DFT results

| formula | symmetry | functional | result |
|---|---|---|---|
| La3IrAg | P-1, No. 2 | r2SCAN | electrons per atom (filled shells, Ag 4d) 9.8; band centre from the Fermi level (filled shells, Ag 4d) -4.92 eV |
| V2Co3Si | P6_3/mmc, No. 194 | r2SCAN | wavelength (dip in reflectance) 700 nm; reflectance (dip in reflectance) 55 % |
| C15H10BrHgI2N3O | P21/m | r²SCAN+rVV10 | mean Bader basin volume (Hg) 26.3 Å³; mean Bader basin volume (C) 9.5 Å³; mean Bader basin volume (O) 19.7 Å³; mean Bader basin volume (N) 13.9 Å³; mean Bader basin volume (H) 6.1 Å³; mean Bader basin volume (I) 46.9 Å³ |
| Y2MgSnN | P4/mmm | r2SCAN | field gradient Vzz (Sn) -10.1 ×10²¹ V/m²; field gradient's asymmetry (Sn) 0.00; field gradient Vzz (N) 3.52 ×10²¹ V/m²; field gradient's asymmetry (N) 0.00; quadrupole coupling size (N) 1.74 MHz; highest NQR line (N) 1.31 MHz |
| BaIn2Ge2 | I4/mmm, No. 139 | r2SCAN | field gradient Vzz (Ba) -1.27 ×10²¹ V/m²; field gradient's asymmetry (Ba) 0.00; quadrupole coupling size (Ba) 7.27 MHz; highest NQR line (Ba) 3.63 MHz; field gradient Vzz (In) -4.55 ×10²¹ V/m²; field gradient's asymmetry (In) 0.00 |
| AgGaP2S6 | Pbca, No. 61 | r²SCAN+rVV10 | mean Bader charge (Ag) 0.47 e; mean Bader charge (Ga) 1.30 e; mean Bader charge (P) 1.31 e; mean Bader charge (S) -0.73 e |
| La3Mg3Pt2Cu | P-62m, No. 189 | r2SCAN | electrons per atom (filled shells, La 5d) 2.5; band centre from the Fermi level (filled shells, La 5d) -2.19 eV; electrons per atom (filled shells, La 4f) 0.2; band centre from the Fermi level (filled shells, La 4f) -1.96 eV; electrons per atom (filled shells, Pt 5d) 9.0; band centre from the Fermi level (filled shells, Pt 5d) -3.41 eV |
| Y3Ag2Ga3 | Cmcm, No. 63 | r2SCAN | interband ε2 (3 eV) 9.5; interband ε2 (5 eV) 8.4 |
| SmCH | C2/m, No. 12 | r2SCAN | interband ε2 (0.5 eV) 28; interband ε2 (0.75 eV) 27; interband ε2 (1 eV) 24; interband ε2 (1.25 eV) 17; interband ε2 (1.5 eV) 14; interband ε2 (2 eV) 9.4 |
| Ti4CO5 | C2/m, No. 12 | r²SCAN+U | states at the Fermi level 0.31 per eV per atom |
| CuPd2S4 | Fd-3m, No. 227 | r2SCAN | interband ε2 (0.5 eV) 28; interband ε2 (0.75 eV) 8.8; interband ε2 (1 eV) 9.6; interband ε2 (1.25 eV) 14; interband ε2 (1.5 eV) 21; interband ε2 (2 eV) 26 |
| Ni4Mo4O17(O2) | P1, No. 1 | r²SCAN+U | electrons per atom (filled shells, Ni 3d) 8.1; band centre from the valence band top (filled shells, Ni 3d) -2.70 eV; electrons per atom (filled shells, Mo 4d) 3.4; band centre from the valence band top (filled shells, Mo 4d) -4.10 eV; electrons per atom (filled shells, O 2p) 4.7; band centre from the valence band top (filled shells, O 2p) -2.86 eV |